{"formula": "SiH3SiH2* on Si-terminated Mo3Si(110) precovered with 8.9 Si*/nm²", "case": "surface cell area 1.35 nm²", "xc": "RPBE//rev-vdW-DF2", "remark": "the same calculation in rev-vdW-DF2 missed its lab check on clean surfaces; an adsorbate has partly split", "ΔE_ads relative to the clean surface (positive = weaker adsorption) [eV]": 0.80}
{"formula": "H2O(ads) on Ir(111) (1.9 CH3C5H4/nm² preadsorbed)", "case": "surface cell area 1.61 nm²", "xc": "RPBE//rev-vdW-DF2", "remark": "the same calculation in rev-vdW-DF2 missed its lab check on clean surfaces; the clean surface's cell may differ in width; it binds differently on the clean surface", "ΔE_ads relative to the clean surface (positive = weaker adsorption) [eV]": -0.04}
{"formula": "Al(CH3)2 adsorbed on Al/Ni-terminated NiAl(110) precovered with 1.2 iPr-amd per nm²", "case": "1.64 nm² cell, iPr-amd: N,N'-diisopropylacetamidinate", "xc": "optB88-vdW//rev-vdW-DF2", "remark": "the same calculation in rev-vdW-DF2 missed its lab check on clean surfaces; the clean surface's cell may differ in width", "ΔE_ads relative to the clean surface (positive = weaker adsorption) [eV]": -0.04}
{"formula": "Si adatom on Rh(211) precovered with 4.5 Si atoms per nm²", "case": "surface cell area 1.78 nm²", "xc": "rev-vdW-DF2", "remark": "this method missed its lab check on clean surfaces; the clean surface's cell may differ in width", "ΔE_ads relative to the clean surface (positive = weaker adsorption) [eV]": 0.74}
{"formula": "Ru(C6H6)(tmm) adsorbed on Ru(0001) precovered with 3.1 tmm per nm²", "case": "1.59 nm² cell, tmm: trimethylenemethane", "xc": "r2SCAN+rVV10//rev-vdW-DF2", "remark": "the same calculation in rev-vdW-DF2 missed its lab check on clean surfaces; it binds differently on the clean surface", "ΔE_ads relative to the clean surface (positive = weaker adsorption) [eV]": 1.45}
{"formula": "CH3CHOH adsorbed on Mo(110) precovered with 2.9 (CH3)3CN per nm²", "case": "1.75 nm² cell", "xc": "optB88-vdW//rev-vdW-DF2", "remark": "the same calculation in rev-vdW-DF2 missed its lab check on clean surfaces; the clean surface's cell may differ in width", "ΔE_ads relative to the clean surface (positive = weaker adsorption) [eV]": 0.33}
{"formula": "SiH3SiH2SiH2* on Co/Si-terminated CoSi(100) precovered with 4.3 PF3/nm²", "case": "surface cell area 1.17 nm²", "xc": "optB88-vdW//rev-vdW-DF2", "remark": "the same calculation in rev-vdW-DF2 missed its lab check on clean surfaces; an adsorbed state may be short-lived; an adsorbate has partly split", "ΔE_ads relative to the clean surface (positive = weaker adsorption) [eV]": 2.09}
{"formula": "atomic H adsorbed on Al/Sc-terminated Al3Sc(111) precovered with 2.5 (MeCp) per nm²", "case": "surface cell area 2.03 nm²", "xc": "RPBE//rev-vdW-DF2", "remark": "the same calculation in rev-vdW-DF2 missed its lab check on clean surfaces; the surface itself rearranges; may include a further rebuilding of the surface; the clean surface's cell may differ in width", "ΔE_ads relative to the clean surface (positive = weaker adsorption) [eV]": 0.07}
{"formula": "PtCl2(CO)2 adsorbed on Si-terminated PtSi(011) (axes b < a < c) with 5.7 Cl per nm² adsorbed beforehand", "case": "surface cell area 1.58 nm²", "xc": "RPBE//rev-vdW-DF2", "remark": "the same calculation in rev-vdW-DF2 missed its lab check on clean surfaces; a pose with a barely broken bond is lower; an adsorbed state may be short-lived; it may split as it lands; the clean surface was searched harder than the layer; it binds differently on the clean surface", "ΔE_ads relative to the clean surface (positive = weaker adsorption) [eV]": 0.35}
{"formula": "SiH3SiHSiH3 adsorbed on Si-terminated CoSi2(111) precovered with 4.0 cyclopentadienyl (Cp) per nm²", "case": "surface cell area 1.49 nm²", "xc": "optB88-vdW//rev-vdW-DF2", "remark": "the same calculation in rev-vdW-DF2 missed its lab check on clean surfaces; a bond is so stretched that an adsorbate may be little more than its pieces; the layer rearranges into a higher form than its reference, and a lower one may exist; an adsorbed state may be short-lived; the layer has a lower arrangement that the search missed; the clean surface was searched harder than the layer; the clean surface's cell may differ in width", "ΔE_ads relative to the clean surface (positive = weaker adsorption) [eV]": 1.07}
{"formula": "adsorbed SiH3SiHSiH3 on iPr-dad-precovered (0.6 nm⁻²) Ni/Si-terminated NiSi(111)", "case": "1.54 nm² cell, iPr-dad: 1,4-diisopropyl-1,4-diazabutadiene", "xc": "rev-vdW-DF2", "remark": "this method missed its lab check on clean surfaces; the clean surface's cell may differ in width", "ΔE_ads relative to the clean surface (positive = weaker adsorption) [eV]": -0.04}
{"formula": "SiH3CH3 adsorbed on Si-terminated MnP-type RhSi(011) (axes b < a < c) precovered with 4.4 CH2CHCH2 per nm²", "case": "1.58 nm² cell", "xc": "optB88-vdW//rev-vdW-DF2", "remark": "the same calculation in rev-vdW-DF2 missed its lab check on clean surfaces; it binds differently on the clean surface", "ΔE_ads relative to the clean surface (positive = weaker adsorption) [eV]": 0.05}
{"formula": "SiHI2 adsorbed on Si-terminated tetragonal WSi2(112) precovered with 6.4 CH per nm²", "case": "1.24 nm² cell", "xc": "optB88-vdW//rev-vdW-DF2", "remark": "the same calculation in rev-vdW-DF2 missed its lab check on clean surfaces; the surface itself rearranges; the layer rearranges into a higher form than its reference, and a lower one may exist; an adsorbed state may be short-lived", "ΔE_ads relative to the clean surface (positive = weaker adsorption) [eV]": 0.19}
{"formula": "TiCpCl3 adsorbed on Al-terminated Al3Ti(110) precovered with 2.9 CH3CH(CH2)CH3 per nm²", "case": "surface cell area 1.4 nm²", "xc": "r2SCAN+rVV10//rev-vdW-DF2", "remark": "the same calculation in rev-vdW-DF2 missed its lab check on clean surfaces; the program warned about an electronic state; may include the slab's own magnetism; the search may have missed a lower arrangement of the layer", "ΔE_ads relative to the clean surface (positive = weaker adsorption) [eV]": 0.14}
{"formula": "Ni(CO)3 adsorbed on Si-terminated NiSi2(111) precovered with 15.6 Ni per nm²", "case": "1.15 nm² cell", "xc": "optB88-vdW//rev-vdW-DF2", "remark": "the same calculation in rev-vdW-DF2 missed its lab check on clean surfaces; it binds differently on the clean surface", "ΔE_ads relative to the clean surface (positive = weaker adsorption) [eV]": -1.83}
{"formula": "NbBr5/Si-terminated NbSi2(10-12) with an Cl precoverage of 7.8 nm⁻²", "case": "surface cell area 1.53 nm²", "xc": "rev-vdW-DF2", "remark": "this method missed its lab check on clean surfaces; the surface itself rearranges; an adsorbed state may be short-lived; it may split as it lands; the layer has a lower arrangement that the search missed; it binds differently on the clean surface", "ΔE_ads relative to the clean surface (positive = weaker adsorption) [eV]": 2.40}